Simulation summary

GGA-PBEsol run on monoclinic CsRbTe3 [Cc] finished: unit-cell parameter a = 8.397 Å, b-axis lattice constant = 11.78 Å, unit-cell edge length c = 8.264 Å
PET-OMat-S (machine-learned potential) run on hexagonal titanium trialuminide (TiAl3) [P63/mmc], neutral Al-on-Ti antisite, 48-atom cell, Ti-rich finished: E_f = 1.9 eV
r²SCAN run on rhombohedral Ag8Al7Sn [R-3m], middle pair (remark: doubtful) finished: pair interaction energy (negative = attractive) = -0.004 eV
HSE run on Ba2Cd [I4/mmm], (110) surface, 14.8 Å film (remark: doubtful: it includes the strain energy of another functional's geometry) finished: γ_surf = 0.4 J m⁻²
r2SCAN+rVV10 run on monoclinic Ru3CoAgAl5 [Cm], Ni-on-Ru substitution (next to 1 Ag, 7 Al, 2 Co and 4 Ru), 1 in 9 (remark: doubtful: it includes the strain energy of another functional's geometry) finished: energy of substitution = 0.9 eV
r²SCAN run on orthorhombic Rh5Ga2Ge [Pbam] finished: unit-cell parameter a = 5.309 Å, b-axis lattice constant = 10.16 Å, unit-cell edge length c = 4.087 Å
r²SCAN run on quartz (silicon(IV) oxide) [P3221], (0001) surface, 7.3 Å film finished: γ_surf = 2.6 J m⁻² [expt.: SiO2 (quartz, P3121): mean surface energy 0.78 J/m² (powder)]
optB86b-vdW run on rhombohedral Sb4Te3 [R-3m], Ca-on-Sb substitution (6-fold site), 1 in 16 finished: theoretical HOMO-LUMO gap = 0.000 eV
r2SCAN+D3(BJ) run on tetragonal AgVF6 [P42/mcm], neutral F vacancy defect (site 2 of 2), 32-atom cell finished: net μ_spin per cell = 1 Bohr magnetons, largest on-site spin moment = 0.732 Bohr magnetons
BLYP run on MgAg3, (0001)-cut slab, about 7 Å thick, with Cd for the outermost Ag finished: electronic DOS in a window of about ±0.2 eV centered on the Fermi energy = 0.359 states/eV per atom
HSE run on V2O5 [P-1], Y substituting for V (5-fold site), 1 in 8 (remark: doubtful: it includes the strain energy of another functional's geometry) finished: energy of substitution = 1.6 eV
HSE06+D3 run on orthorhombic aluminum chloride oxide (AlOCl) [Pca21] finished: theoretical minimum direct energy gap = 5.689 eV, m_h* (harmonic average over directions) = 1.678 mₑ